DFT results

Calculations on germanium-tellurium-selenium glass (33 at.% Ge, 33 at.% Te and 34 at.% Se) with r²SCAN with HSE06's shift (remark: a learned potential made the glass; this method failed a lab check: Tauc gap, between like materials) yield a calculated Tauc bandgap E_g of 0.848 eV. With r²SCAN with HSE06's shift, we obtain for Ge23.2Ba7.6Ti3.3Bi2.2O63.8 glass (remark: a learned potential made the glass) a calculated Tauc bandgap E_g of 4.42 eV and a refractive index at 633 nm of 1.815.